Calculated properties

Ga$_{2}$SiO$_{4}$F$_{2}$ (Pnma) was studied in r2SCAN meta-GGA, where its frequency of the highest polar LO mode equals 999 cm⁻¹.
Ba$_{2}$SrSc$_{2}$O$_{6}$ (I4/mmm) was studied in r2SCAN meta-GGA, where its frequency of the highest polar LO mode equals 662 cm⁻¹.
Within r2SCAN and HSE06, alpha-gadolinium disilicate is found to have a frequency of the highest polar LO mode of 1080 cm⁻¹.
Within r2SCAN meta-GGA, Tm6UO12 (R-3) is found to have a frequency of the highest polar LO mode of 675 cm⁻¹.
cobalt nickel pyrophosphate (NiCoP$_{2}$O$_{7}$) (C2) was studied in r2SCAN+U and HSE06, where its frequency of the highest polar LO mode equals 1240 cm⁻¹.
Within r2SCAN and r2SCAN+rVV10, MgGaAlTe$_{3}$Se (P1) is found to have a frequency of the highest polar LO mode of 357 cm⁻¹.
PtN$_{2}$S$_{2}$ (C2/m) was studied in r2SCAN and r2SCAN+rVV10, where its frequency of the highest polar LO mode equals 333 cm⁻¹.
tetragonal SrCuO$_{2}$ was studied in PBEsol+U, where its frequency of the highest polar LO mode equals 578 cm⁻¹.